First-principles data

According to r2SCAN, Ru at the Σ3 (111)[1-10] symmetric tilt grain boundary in fcc Rh (substituting for Rh 2.2 Å from the boundary plane, one solute atom per 0.75 nm²) (remark: this method missed its lab check) has a segregation energy from a substitutional site in bulk Rh (negative if bound) of -0.02 eV.